| Compound | Symmetry | System | Method | Result |
|---|---|---|---|---|
| FeCoPd4Ni10 | C2/m | +0.5% uniaxial strain along [010] | PET-OMat-S (machine-learned potential) | E_strain 0.176 meV/atom; stress along the uniaxial loading direction (positive for tension) 0.930 GPa |
| Ti4Fe2IrRh | P4/mmm | - | r2SCAN meta-GGA | density of electronic states g(E) within roughly 0.2 eV on either side of the Fermi level 0.531 states/eV per atom; spin polarisation near the Fermi level 45.39 %; maximum local spin moment 1.740 Bohr magnetons |